{"compound": "α-GeTe", "space_group": "R3m", "system": "+3% biaxial strain in the (0001) plane", "method": "GGA-PBE", "lowest optical phonon at the zone centre (negative if imaginary) [cm⁻¹]": 49.13}
{"compound": "dimagnesium silicate", "space_group": "P3̄m1, No. 164", "system": "+1% uniaxial strain along [0001]", "method": "GGA-PBEsol", "lowest optical phonon at the zone centre (negative if imaginary) [cm⁻¹]": 142.7}
{"compound": "rhombohedral elemental bismuth", "space_group": "R3̄m, No. 166", "method": "PET-OMat-S (machine-learned potential)", "lowest optical phonon at the zone centre (negative if imaginary) [cm⁻¹]": 78.61}
{"compound": "LiInO2", "space_group": "P4/mmm", "system": "at 5 GPa", "method": "vdW-DF2", "lowest optical phonon at the zone centre (negative if imaginary) [cm⁻¹]": -419.1}
{"compound": "Al₂B₂N₃P", "space_group": "Cm, No. 8", "method": "PET-OMat-S (machine-learned potential)", "lowest optical phonon at the zone centre (negative if imaginary) [cm⁻¹]": -106.0}
{"compound": "ZrZn₃", "space_group": "Pm3̄m, No. 221", "method": "AM05", "lowest optical phonon at the zone centre (negative if imaginary) [cm⁻¹]": 77.27}
{"compound": "CaZn₂Pb₂", "space_group": "P4/nmm, No. 129", "method": "PET-OMAD-S (machine-learned potential)", "lowest optical phonon at the zone centre (negative if imaginary) [cm⁻¹]": -40.10}
{"compound": "α-cobalt metal", "space_group": "P6₃/mmc, No. 194", "system": "+3.6% biaxial strain in the (0001) plane", "method": "EAM (force field)", "lowest optical phonon at the zone centre (negative if imaginary) [cm⁻¹]": 176.9}
{"compound": "KMgScH₆", "space_group": "P6̄m2, No. 187", "method": "MACE-MPA-0 (machine-learned potential)", "lowest optical phonon at the zone centre (negative if imaginary) [cm⁻¹]": -699.2}
{"compound": "BaGaGeH", "space_group": "P3m1", "method": "PBE+D3", "lowest optical phonon at the zone centre (negative if imaginary) [cm⁻¹]": 95.71}
{"compound": "ZnCdO₂", "space_group": "P4/mmm, No. 123", "system": "+3.6% biaxial strain in the (100) plane", "method": "GGA-PBEsol", "lowest optical phonon at the zone centre (negative if imaginary) [cm⁻¹]": -169.2}
{"compound": "Sc₃AlN₄", "space_group": "Pmmm, No. 47", "system": "+0.75% biaxial strain in the (100) plane", "method": "MACE-MPA-0 (machine-learned potential)", "lowest optical phonon at the zone centre (negative if imaginary) [cm⁻¹]": -126.5}